Simulation summary

[r²SCAN] SnAs₃ (R-3m, No. 166): ρ(300 K) = 28 uOhm cm